First-principles data

## SrHBr (P4/nmm), neutral bromine interstitial (Br_i), supercell of 24 atoms
r2SCAN meta-GGA results
remark: doubtful: a label or description may not fit the structure that was computed
computed widest band gap in the vicinity of the Fermi level: 2.684 eV
computed electronic gap between occupied and empty levels: 1.094 eV

## TiZrPTe2, neutral tellurium vacancy (VTe) (next to 1 Ti and 2 Zr) in a sheet, 20-atom supercell, referenced to the pure elements
GGA-PBE results
defect formation energy: 1.90 eV

## IrAl, (110) film, about 11 Å thick, with Pt for the outermost Al
GGA-PBEsol results
mean nearest-neighbour distance: 2.545 Å
thickness excluding van der Waals radii: 8.933 Å
minimum distance d_min from a substitution site to any atom in the rest of the slab: 2.616 Å

## CaCdF4 (Pmmn)
HSE06@PBE results
computed widest band gap in the vicinity of the Fermi level: 6.211 eV
computed electronic gap between occupied and empty levels: 6.211 eV

## Al2S3 (R-3c)
HSEsol results
computed widest band gap in the vicinity of the Fermi level: 3.385 eV
computed electronic gap between occupied and empty levels: 3.385 eV
measured: Al2S3 (wurtzite): band gap = 4.1 eV (298 K)

## (010) AuCu3Sn4 surface (C2/m), 6.4-Å-thick slab
DFT-LDA results
vacuum work function: 4.47 eV

## blue gold (AuIn2), (110) slab, 6.9-Å-thick slab
GGA-PBE results
remark: doubtful
electronic density of states near the Fermi level (within about 0.2 eV): 0.380 states/eV per atom

## (010) Tl2BiSbSe4 surface (C2/m), 8.4-Å-thick slab
GGA-PBEsol results
E_vac − E_VBM: 4.65 eV

## Rb2LiAu3 (P-3m1)
r2SCAN+SOC results
remark: doubtful: the gap is so narrow that the bands may be inverted
harmonic mean of the directional hole effective masses: 0.679 m0

## MgY2Te4 (P-6m2), neutral Y-on-Mg antisite, 28-atom cell
GGA-PBE results
highest spin moment of any atom: 0.108 Bohr magnetons

## (11-20) FeMnSSe surface (R3m), 7.0-Å-thick slab
DFT-LDA results
remark: doubtful: it includes the strain energy of another functional's geometry
surface energy per unit area: 0.76 J m⁻²

## (010) Mg2CdHg2S2Te3 surface (Cm), 6.5-Å-thick slab
HSE06 hybrid DFT results
electron affinity (EA): 3.50 eV

## WMoN2 (Pmm2), neutral tungsten vacancy (VW), 32-atom supercell, referenced to the pure elements
GGA-PBE results
defect formation energy: -2.17 eV

## Cd3SSe2 (P-3m1)
GGA-PBEsol results
a-axis lattice constant: 3.928 Å
c-axis lattice parameter: 9.643 Å
D_calc: 6.793 g/cc
mean nearest-neighbour distance: 2.768 Å
smallest interatomic separation: 2.732 Å

## (11-20) Hf4Al2CN surface (P-3m1), 6.4-Å-thick slab
GGA-PBEsol results
mean nearest-neighbour distance: 2.271 Å
film thickness t from the outermost nuclear positions: 4.779 Å
smallest interatomic separation: 2.066 Å

## (110) Li3Cl2I surface (I4/mmm), 5.5-Å-thick slab
r2SCAN meta-GGA results
film thickness t from the outermost nuclear positions: 3.530 Å

## (010) Ni2Ge surface (Pnma), 5.7-Å-thick slab
DFT-LDA results
vacuum work function: 5.07 eV

## Ge3SnSi2N8 (C2)
WC results
remark: doubtful: it includes the strain energy of another functional's geometry
formation energy: -0.37 eV per atom

## AlB2N3 (I-4m2), (100) surface, 8.1 Å film
GGA-PBEsol results
E_vac − E_VBM: 5.39 eV

## GaAl7 (Cmmm), Sn substituting for Ga, 1 in 4
GGA-PBEsol results
substitutional energy: 0.53 eV

## Rb2TeBr3Cl3 (Fmm2)
MACE-MPA-0 (machine-learned potential) results
formation energy: -1.32 eV per atom

## PtSe2, neutral platinum vacancy (VPt) in a sheet, supercell of 36 atoms
GGA-PBE results
electron affinity (EA): 4.69 eV

## HfSiO4 (Cmmm), (010) surface, 6.6 Å film
r2SCAN meta-GGA results
surface energy per unit area: 1.19 J m⁻²

## Pt2Ni6GeSi3 (Pm), neutral platinum vacancy (VPt) (next to 7 Ni, 1 Pt and 5 Si), 24-atom supercell, referenced to the pure elements
GGA-PBEsol results
defect formation energy: 1.42 eV

## Pt3In7 (Im-3m), mercury at the indium position (HgIn) (4-fold site), Hg doping level: 7.14%
GGA-PBEsol results
electronic density of states near the Fermi level (within about 0.4 eV): 0.306 states/eV per atom

## (100) HfZrSi2 surface (P21/m), 10.6-Å-thick slab
r2SCAN meta-GGA results
remark: doubtful: it includes the strain energy of another functional's geometry
surface energy per unit area: 1.89 J m⁻²

## NbWS3Te (P3m1), neutral W vacancy, under +0.8% of biaxial strain in the (0001) plane (on the ordered crystal's own axes), 24-atom cell, from the pure elements
SevenNet-l3i5 (machine-learned potential) results
remark: doubtful: it includes the strain energy of another functional's geometry
defect formation energy: 2.56 eV

## (111) CaF2-type NiSi2 surface, 9.3-Å-thick slab
DFT-LDA results
electronic density of states near the Fermi level (within about 0.2 eV): 0.332 states/eV per atom

## Y4Pt4SnGe3 (P-43m)
GGA-PBEsol results
remark: doubtful: the cell and its end members may not have kept one structure
ΔE_mix vs. F-43m YPtSn and F-43m YPtGe: 9.780 meV atom⁻¹

## (100) MnP-type PdSi surface (Pnma), 11.1-Å-thick slab
GGA-PBEsol results
surface energy per unit area: 1.81 J m⁻²

## Cs2NaSbCl6 (P4/mmm)
HSE06@PBE results
computed bandgap: 1.74 eV

## TiSnS4 (C2/m), 2D sheet, 1-layer slab
DFT-LDA results
formation energy: -0.93 eV per atom